3C-SiC in F4̄3m by r2SCAN → directionally averaged hole effective mass (harmonic mean) 0.477 m0; vs measured: hole mass = 0.45 m_e (3C)